First-principles data

According to HSE06, Au substituting for Ag in Mo7Ag [C2/m] (1 in 4) has a substitution energy of -0.83 eV. At the PBEsol level, Hf6NO [No. 148] shows a volume of 16.9 Å^3/atom. According to PBEsol, a (0001)-oriented surface of intermetallic FeCo4 [No. 166] (4.0 Å thick) has an average nearest-neighbor distance of 2.315 Å, a separation of the film's two opposite outermost atomic planes of 2.712 Å and a smallest interatomic separation of 2.280 Å. At the HISS level, a (0 0 1)-oriented surface of Ba2CuP2O8 [No. 12] (6.6 Å thick) (remark: not the ground state) shows an electron affinity χ of 2.64 eV. According to SevenNet-l3i5 (machine-learned potential), neutral gallium on the silicon site (GaSi) in Ba2Ga3Si (barium gallium silicide) [No. 69] (pure-element reservoirs, 24-atom supercell) has a defect formation enthalpy ΔHf of 0.03 eV. According to PBEsol, a (1 1 0)-oriented surface of barium polonide [No. 225] (5.0 Å thick) has an E_vac − E_VBM of 4.33 eV. According to PET-OMat-S (machine-learned potential), a phosphorus atom occupying a sulfur lattice site (PS) (next to 6 Mg) in MgPbSSe [No. 187] (1/8 substitution) has a substitution energy of 2.29 eV. According to PBEsol, a neutral magnesium vacancy (VMg) (site 1 of 5) in intermetallic Mg12In3Bi [No. 123] (32-atom simulation cell) has a mean density of states in a window of roughly ±0.4 eV centred on EF of 0.416 states/eV per atom. At the r²SCAN level, neutral selenium on the gallium site (SeGa) (site 6 of 7) in Ga7AlTe4Se4 [No. 156] (pure-element reservoirs, 48-atom supercell) (remark: doubtful: it includes the strain energy of another functional's geometry) shows a defect formation enthalpy ΔHf of 2.55 eV. According to vdW-DF-cx, a neutral tungsten vacancy (VW) in ZrTa2WC4 (zirconium tantalum tungsten carbide) [No. 119] (32-atom simulation cell) has a mean density of states in a window of roughly ±0.4 eV centred on EF of 0.309 states/eV per atom. According to r²SCAN, Hg substituting for Ga (site 2 of 2) in In3Ga2As4Sb [R3m] (1 in 8) (remark: doubtful) has a substitution energy of 1.11 eV. At the HISS level, the (110) surface of RuIr8 [I4/mmm] (5.7 Å film) (remark: doubtful: it includes the strain energy of another functional's geometry) shows a surface energy γ of 3.69 J/m2. According to r²SCAN, a (3 1 1)-oriented surface of Cu3Au-type NbIr3 (4.7 Å thick) has a calculated band gap Eg of 0.00 eV. According to r²SCAN, LaPtNi2Pd2 [Cmmm] has a calculated band gap Eg of 0.00 eV. According to HSE06, a neutral rubidium vacancy (VRb) in RbTlS (rubidium thallium sulfide) [No. 12] (36-atom simulation cell) has a calculated widest DOS gap near the Fermi level EF of 2.166 eV and a calculated HOMO-LUMO gap of 0.000 eV. At the r²SCAN level, a hafnium atom occupying a molybdenum lattice site (HfMo) in A15 Mo3Ir (8.33% Hf doping) shows a unit-cell edge length a of 4.998 Å, a mean distance between the dopant and its 14 nearest neighbours of 2.927 Å and a relative variation of the volume per atom of 1.896 %. According to r²SCAN, a niobium atom occupying a tantalum lattice site (NbTa) in intermetallic TaFeRhZn [No. 216] (1/8 substitution) has a substitution energy of 0.20 eV. According to MS-B86bl, Al substituting for Zn in Au7Zn [Fm-3m] (1 in 4) (remark: doubtful: it includes the strain energy of another functional's geometry) has a substitution energy of -0.64 eV. At the PBEsol+DMFT level, ordered Zr0.5Ti0.5As [No. 160] shows a maximum long-time d-shell magnetic moment in the paramagnetic phase of 0.093 μB, a largest instantaneous d-shell moment m_inst of 1.634 μB and a quasiparticle mass enhancement 1/Z of 1.127. At the LAK level, a (0 0 1)-oriented surface of barium tellurate [No. 14] (20.3 Å thick) shows an E_vac − E_VBM of 5.62 eV. At the PBEsol+DMFT level, neutral iridium on the iron site (Ir(Fe)) (site 2 of 3) in intermetallic VFe6Ir [No. 123] (32-atom simulation cell) shows a maximum long-time d-shell magnetic moment in the paramagnetic phase of 2.177 μB and a largest instantaneous d-shell moment m_inst of 2.575 μB. At the PBEsol+DMFT level, a silver atom occupying a copper lattice site (AgCu) in intermetallic LaNi4Cu [No. 187] (1/6 substitution) shows a maximum long-time d-shell magnetic moment in the paramagnetic phase of 0.179 μB and a largest instantaneous d-shell moment m_inst of 1.018 μB. At the r²SCAN level, a (101) slab of intermetallic Pt4Au (t_film ≈ 10 Å, surface ∥ parent {531}_cubic, outermost Pt → Pd) shows a mean density of states in a window of roughly ±0.2 eV centred on EF of 1.354 states/eV per atom. At the HSE06 level, a neutral Ge-on-Si antisite (site 3 of 7) in Si7C3Ge4 [Cm] (42-atom cell) shows a mean density of states in a window of roughly ±0.4 eV centred on EF of 0.046 states/eV per atom.